Calculated properties

Calculations on Sc4PAsBi2 (P2/m, #10) (under biaxial strain of -2% in the (010) plane) with HSE yield a density of states within about 0.2 eV of the Fermi level of 0.151 states/eV per atom.
Calculations on Li7Nb12N24 (P-1) with r²SCAN yield a lowest optical phonon at the zone centre (negative if imaginary) of 36.93 cm⁻¹.